- V₃Cr₄ (R3̄, No. 148): MACE-MPA-0 (machine-learned potential) bulk modulus K 248 GPa
- CrHfTaC₃ (Imm2, No. 44): SevenNet-0 (machine-learned potential) cell volume per atom 11.0 Å³/atom
- Sr2Ru2CP2 (C2/m), on the lattice of Sr2Fe2CP2: MS-B86bl computed electronic band gap 0.00 eV
- W₃ZrS₇Te (P3m1, No. 156): GFN1-xTB (tight binding) (remark: doubtful: it relaxed to a cell whose proportions differ from the given one's by over 8%) cell volume per atom 18.3 Å³/atom